Formula, Space group, Case, Functional, Remark, Result
tetragonal YMg4Ca5, No. 123, -, PET-OMat-S (machine-learned potential), -, bulk modulus B 25 GPa
monoclinic InPt3, No. 12, "neutral V_Pt (site 1 of 3), 32-atom supercell", DFT (PBEsol), -, mean density of states in a window of roughly ±0.4 eV centred on EF 0.569 states/eV per atom
beta-B2O3, Cmc21, "P substituting for O (3-fold site), 1 in 18", hybrid DFT (HSE06), -, unit-cell parameter a 7.837 Å; cell length b 4.710 Å; unit-cell edge length c 4.241 Å; ⟨d⟩ from the doped site to its 3 NNs 1.853 Å; per-atom volume change ΔV/V0 5.215 %
B1 InSe, -, "Sc_In, on 1 of 16 sublattice sites", DFT (r2SCAN), -, mean density of states in a window of roughly ±0.4 eV centred on EF 0.404 states/eV per atom
monoclinic Nb2Zr2C3, No. 12, -, DFT (LDA), -, mean density of states in a window of roughly ±0.2 eV centred on EF 0.314 states/eV per atom
monoclinic Zn4La4SiGe3, No. 5, -, hybrid DFT (HSE06), -, mean density of states in a window of roughly ±0.4 eV centred on EF 0.407 states/eV per atom
cubic InAuZr, No. 216, -, optB88-vdW, doubtful: it includes the strain energy of another functional's geometry, ΔEf -0.51 eV atom⁻¹
(001)-oriented orthorhombic NiScMg surface, No. 63, 5.7-Å-thick slab, HSEsol, -, calculated band-gap energy 0.00 eV